Relaxed structures from a DFT study of atomic H adsorbed on Al-terminated RuAl(100) precovered with 20.5 H per nm²

They can include metastable forms and reference structures, such as a clean host or a free molecule. Learned potentials proposed many of the starting structures, and made any amorphous part.

A slab (Al48H23Ru36), relaxed in rev-vdW-DF2 with the first 48 atoms held:
107
Lattice="10.7907 0 0 -4.1503 9.9606 0 0 0 25" pbc="T T F"
Al 0 0 6
Al 4.15 0.83 6
Al 8.3 1.66 6
Al 1.66 2.49 6
Al 5.81 3.32 6
Al -0.83 4.15 6
Al 3.32 4.98 6
Al 7.471 5.81 6
Al 0.83 6.64 6
Al 4.98 7.471 6
Al -1.66 8.3 6
Al 2.49 9.131 6
Ru 2.075 0.415 7.496
Ru 6.225 1.245 7.496
Ru -0.415 2.075 7.496
Ru 3.735 2.905 7.496
Ru 7.886 3.735 7.496
Ru 1.245 4.565 7.496
Ru 5.395 5.395 7.496
Ru -1.245 6.225 7.496
Ru 2.905 7.056 7.496
Ru 7.055 7.886 7.496
Ru 0.415 8.716 7.496
Ru 4.565 9.546 7.496
Al 0 0 8.993
Al 4.15 0.83 8.993
Al 8.3 1.66 8.993
Al 1.66 2.49 8.993
Al 5.81 3.32 8.993
Al -0.83 4.15 8.993
Al 3.32 4.98 8.993
Al 7.471 5.81 8.993
Al 0.83 6.64 8.993
Al 4.98 7.471 8.993
Al -1.66 8.3 8.993
Al 2.49 9.131 8.993
Ru 2.075 0.415 10.489
Ru 6.225 1.245 10.489
Ru -0.415 2.075 10.489
Ru 3.735 2.905 10.489
Ru 7.886 3.735 10.489
Ru 1.245 4.565 10.489
Ru 5.395 5.395 10.489
Ru -1.245 6.225 10.489
Ru 2.905 7.056 10.489
Ru 7.055 7.886 10.489
Ru 0.415 8.716 10.489
Ru 4.565 9.546 10.489
Al 0.83 6.64 11.926
Al 0 0 11.985
Al 4.148 0.841 11.976
Al 8.301 1.66 11.984
Al 1.662 2.479 11.976
Al 5.81 3.321 11.985
Al -0.833 4.146 11.975
Al 3.324 4.978 11.976
Al 7.46 5.808 11.976
Al 4.991 7.473 11.976
Al -1.664 8.303 11.976
Al 2.493 9.135 11.975
Ru 2.079 0.412 13.512
Ru 6.224 1.243 13.509
Ru -0.412 2.078 13.509
Ru 3.732 2.909 13.512
Ru 7.887 3.738 13.509
Ru 1.248 4.551 13.5
Ru 5.391 5.397 13.512
Ru -1.259 6.222 13.5
Ru 2.92 7.059 13.5
Ru 7.06 7.884 13.512
Ru 0.413 8.73 13.5
Ru 4.564 9.543 13.509
Al 0.83 6.641 14.65
Al 10.788 0.003 14.961
Al 4.15 0.84 14.969
Al 8.301 1.661 14.957
Al 1.661 2.481 14.969
Al 5.814 3.318 14.961
Al -0.839 4.138 14.961
Al 3.332 4.973 14.963
Al 7.462 5.808 14.969
Al 4.99 7.474 14.969
Al -1.671 8.309 14.963
Al 2.499 9.144 14.962
H 2.077 0.414 15.179
H 6.225 1.246 15.176
H -0.413 2.075 15.176
H 3.733 2.908 15.179
H 7.885 3.736 15.176
H 1.242 4.575 15.173
H 5.393 5.397 15.179
H -1.233 6.227 15.173
H 2.895 7.055 15.173
H 7.059 7.885 15.179
H 0.419 8.705 15.173
H 4.567 9.545 15.176
H 8.301 1.66 16.542
H 5.803 3.326 16.545
H -0.786 4.216 16.546
H 3.25 5.028 16.548
H -1.589 8.254 16.547
H 2.447 9.066 16.546
H -4.142 9.956 16.545
H 4.153 0.821 16.553
H 1.658 2.5 16.553
H 7.48 5.812 16.553
H 4.971 7.47 16.553

A slab (Al48H23Ru36), relaxed in rev-vdW-DF2 with the first 48 atoms held:
107
Lattice="10.7907 0 0 -4.1503 9.9606 0 0 0 25" pbc="T T F"
Al 0 0 6
Al 4.15 0.83 6
Al 8.3 1.66 6
Al 1.66 2.49 6
Al 5.81 3.32 6
Al -0.83 4.15 6
Al 3.32 4.98 6
Al 7.471 5.81 6
Al 0.83 6.64 6
Al 4.98 7.471 6
Al -1.66 8.3 6
Al 2.49 9.131 6
Ru 2.075 0.415 7.496
Ru 6.225 1.245 7.496
Ru -0.415 2.075 7.496
Ru 3.735 2.905 7.496
Ru 7.886 3.735 7.496
Ru 1.245 4.565 7.496
Ru 5.395 5.395 7.496
Ru -1.245 6.225 7.496
Ru 2.905 7.056 7.496
Ru 7.055 7.886 7.496
Ru 0.415 8.716 7.496
Ru 4.565 9.546 7.496
Al 0 0 8.993
Al 4.15 0.83 8.993
Al 8.3 1.66 8.993
Al 1.66 2.49 8.993
Al 5.81 3.32 8.993
Al -0.83 4.15 8.993
Al 3.32 4.98 8.993
Al 7.471 5.81 8.993
Al 0.83 6.64 8.993
Al 4.98 7.471 8.993
Al -1.66 8.3 8.993
Al 2.49 9.131 8.993
Ru 2.075 0.415 10.489
Ru 6.225 1.245 10.489
Ru -0.415 2.075 10.489
Ru 3.735 2.905 10.489
Ru 7.886 3.735 10.489
Ru 1.245 4.565 10.489
Ru 5.395 5.395 10.489
Ru -1.245 6.225 10.489
Ru 2.905 7.056 10.489
Ru 7.055 7.886 10.489
Ru 0.415 8.716 10.489
Ru 4.565 9.546 10.489
Al 0.828 6.642 11.926
Al -0.001 0.001 11.985
Al 4.146 0.842 11.976
Al 8.299 1.661 11.984
Al 1.661 2.48 11.976
Al 5.809 3.321 11.985
Al -0.835 4.147 11.975
Al 3.323 4.979 11.976
Al 7.458 5.809 11.976
Al 4.99 7.474 11.976
Al -1.666 8.304 11.976
Al 2.491 9.137 11.975
Ru 2.077 0.413 13.512
Ru 6.221 1.244 13.51
Ru -0.415 2.079 13.509
Ru 3.73 2.91 13.512
Ru 7.885 3.74 13.51
Ru 1.245 4.551 13.499
Ru 5.389 5.398 13.512
Ru -1.262 6.223 13.499
Ru 2.918 7.061 13.498
Ru 7.058 7.885 13.512
Ru 0.411 8.732 13.5
Ru 4.562 9.544 13.509
Al 0.83 6.641 14.647
Al 10.786 0.003 14.961
Al 4.148 0.841 14.97
Al 8.299 1.661 14.958
Al 1.659 2.481 14.97
Al 5.812 3.319 14.961
Al -0.84 4.139 14.962
Al 3.33 4.974 14.963
Al 7.46 5.809 14.969
Al 4.988 7.475 14.969
Al -1.672 8.309 14.964
Al 2.497 9.144 14.962
H 2.076 0.414 15.178
H 6.223 1.247 15.176
H -0.416 2.076 15.175
H 3.731 2.909 15.178
H 7.884 3.737 15.175
H 1.24 4.575 15.172
H 5.389 5.397 15.178
H -1.235 6.228 15.172
H 2.894 7.057 15.171
H 7.058 7.886 15.178
H 0.416 8.706 15.172
H 4.563 9.545 15.175
H 8.301 1.66 16.543
H 5.801 3.327 16.546
H -0.788 4.218 16.547
H 3.248 5.03 16.548
H -1.59 8.252 16.548
H 2.447 9.063 16.547
H -4.143 9.955 16.546
H 4.152 0.822 16.554
H 1.657 2.5 16.554
H 7.479 5.812 16.553
H 4.97 7.469 16.553

A slab (Al48H23Ru36), relaxed in rev-vdW-DF2 with the first 48 atoms held:
107
Lattice="10.7907 0 0 -4.1503 9.9606 0 0 0 25" pbc="T T F"
Al 0 0 6
Al 4.15 0.83 6
Al 8.3 1.66 6
Al 1.66 2.49 6
Al 5.81 3.32 6
Al -0.83 4.15 6
Al 3.32 4.98 6
Al 7.471 5.81 6
Al 0.83 6.64 6
Al 4.98 7.471 6
Al -1.66 8.3 6
Al 2.49 9.131 6
Ru 2.075 0.415 7.496
Ru 6.225 1.245 7.496
Ru -0.415 2.075 7.496
Ru 3.735 2.905 7.496
Ru 7.886 3.735 7.496
Ru 1.245 4.565 7.496
Ru 5.395 5.395 7.496
Ru -1.245 6.225 7.496
Ru 2.905 7.056 7.496
Ru 7.055 7.886 7.496
Ru 0.415 8.716 7.496
Ru 4.565 9.546 7.496
Al 0 0 8.993
Al 4.15 0.83 8.993
Al 8.3 1.66 8.993
Al 1.66 2.49 8.993
Al 5.81 3.32 8.993
Al -0.83 4.15 8.993
Al 3.32 4.98 8.993
Al 7.471 5.81 8.993
Al 0.83 6.64 8.993
Al 4.98 7.471 8.993
Al -1.66 8.3 8.993
Al 2.49 9.131 8.993
Ru 2.075 0.415 10.489
Ru 6.225 1.245 10.489
Ru -0.415 2.075 10.489
Ru 3.735 2.905 10.489
Ru 7.886 3.735 10.489
Ru 1.245 4.565 10.489
Ru 5.395 5.395 10.489
Ru -1.245 6.225 10.489
Ru 2.905 7.056 10.489
Ru 7.055 7.886 10.489
Ru 0.415 8.716 10.489
Ru 4.565 9.546 10.489
Al 3.318 4.982 11.92
Al -1.661 8.301 11.919
Al 0.001 -0.001 11.965
Al 4.155 0.824 11.961
Al 8.294 1.665 11.974
Al 1.658 2.494 11.959
Al 5.817 3.316 11.973
Al -0.842 4.139 11.961
Al 7.478 5.808 11.961
Al 0.833 6.638 11.966
Al 4.976 7.471 11.959
Al 2.496 9.145 11.96
Ru 2.075 0.436 13.518
Ru 6.22 1.242 13.527
Ru 3.735 2.885 13.501
Ru 7.886 3.741 13.527
Ru 1.223 4.56 13.508
Ru 5.414 5.404 13.501
Ru -1.24 6.205 13.501
Ru 2.902 7.078 13.508
Ru 7.036 7.878 13.518
Ru 0.435 8.719 13.501
Ru -0.392 2.103 13.551
Ru 4.548 9.514 13.551
H 9.517 0.849 14.268
Al 3.318 4.982 14.621
Al -1.639 8.286 14.62
Al 5.782 3.339 14.929
Al 0.833 6.639 14.94
Al 4.158 0.829 14.957
Al 8.148 1.762 15.036
Al 1.68 2.504 14.978
Al -0.84 4.168 14.986
Al 7.475 5.804 14.957
Al 4.975 7.447 14.978
Al 2.47 9.133 14.986
Al -4.033 9.882 15.007
H 2.109 0.445 15.195
H 6.179 1.228 15.197
H -0.302 2.234 15.21
H 3.741 2.902 15.177
H 7.884 3.784 15.197
H 1.237 4.565 15.184
H 5.401 5.392 15.177
H -1.245 6.241 15.177
H 2.902 7.062 15.184
H 7.041 7.842 15.195
H 0.401 8.709 15.177
H 4.463 9.381 15.21
H 4.107 0.772 16.545
H 5.774 3.345 16.521
H 7.507 5.873 16.546
H 0.824 6.644 16.532
H 8.368 1.615 16.59
H 1.748 2.566 16.566
H -0.839 4.198 16.572
H 4.944 7.36 16.566
H 2.443 9.12 16.571
H -4.133 9.949 16.584

A slab (Al48H22Ru36), relaxed in rev-vdW-DF2 with the first 48 atoms held:
106
Lattice="10.7907 0 0 -4.1503 9.9606 0 0 0 25" pbc="T T F"
Al 0 0 6
Al 4.15 0.83 6
Al 8.3 1.66 6
Al 1.66 2.49 6
Al 5.81 3.32 6
Al -0.83 4.15 6
Al 3.32 4.98 6
Al 7.471 5.81 6
Al 0.83 6.64 6
Al 4.98 7.471 6
Al -1.66 8.3 6
Al 2.49 9.131 6
Ru 2.075 0.415 7.496
Ru 6.225 1.245 7.496
Ru -0.415 2.075 7.496
Ru 3.735 2.905 7.496
Ru 7.886 3.735 7.496
Ru 1.245 4.565 7.496
Ru 5.395 5.395 7.496
Ru -1.245 6.225 7.496
Ru 2.905 7.056 7.496
Ru 7.055 7.886 7.496
Ru 0.415 8.716 7.496
Ru 4.565 9.546 7.496
Al 0 0 8.993
Al 4.15 0.83 8.993
Al 8.3 1.66 8.993
Al 1.66 2.49 8.993
Al 5.81 3.32 8.993
Al -0.83 4.15 8.993
Al 3.32 4.98 8.993
Al 7.471 5.81 8.993
Al 0.83 6.64 8.993
Al 4.98 7.471 8.993
Al -1.66 8.3 8.993
Al 2.49 9.131 8.993
Ru 2.075 0.415 10.489
Ru 6.225 1.245 10.489
Ru -0.415 2.075 10.489
Ru 3.735 2.905 10.489
Ru 7.886 3.735 10.489
Ru 1.245 4.565 10.489
Ru 5.395 5.395 10.489
Ru -1.245 6.225 10.489
Ru 2.905 7.056 10.489
Ru 7.055 7.886 10.489
Ru 0.415 8.716 10.489
Ru 4.565 9.546 10.489
Al 0 0 11.927
Al 0.83 6.64 11.927
Al 4.159 0.844 11.972
Al 8.295 1.664 11.979
Al 1.666 2.484 11.969
Al 5.81 3.32 11.989
Al -0.836 4.157 11.969
Al 3.325 4.977 11.979
Al 7.462 5.797 11.972
Al 4.989 7.468 11.969
Al -1.66 8.301 11.971
Al 2.482 9.133 11.969
Ru 2.094 0.416 13.511
Ru 6.227 1.241 13.52
Ru -0.416 2.095 13.506
Ru 3.731 2.906 13.52
Ru 7.89 3.736 13.52
Ru 1.246 4.547 13.506
Ru 5.393 5.4 13.52
Ru -1.262 6.225 13.51
Ru 2.923 7.062 13.506
Ru 7.062 7.869 13.511
Ru 0.409 8.732 13.51
Ru 4.547 9.539 13.506
Al 10.787 0.003 14.639
Al 0.834 6.638 14.64
Al 4.16 0.844 14.974
Al 8.29 1.668 14.955
Al 1.669 2.492 14.965
Al 5.811 3.321 14.955
Al -0.839 4.149 14.965
Al 3.331 4.974 14.956
Al 7.462 5.797 14.974
Al 4.983 7.462 14.965
Al -1.659 8.301 14.957
Al 2.489 9.14 14.965
H 2.069 0.411 15.186
H 6.23 1.244 15.187
H -0.412 2.069 15.18
H 3.732 2.909 15.187
H 7.889 3.733 15.187
H 1.243 4.571 15.18
H 5.392 5.398 15.187
H -1.24 6.231 15.185
H 2.899 7.056 15.18
H 7.058 7.894 15.186
H 0.413 8.709 15.185
H 4.573 9.546 15.18
H 8.37 1.615 16.542
H 5.811 3.321 16.542
H 3.251 5.027 16.543
H -1.659 8.301 16.548
H 4.145 0.821 16.559
H 1.613 2.433 16.552
H -0.783 4.209 16.552
H 7.477 5.82 16.559
H 5.016 7.537 16.552
H 2.455 9.065 16.552
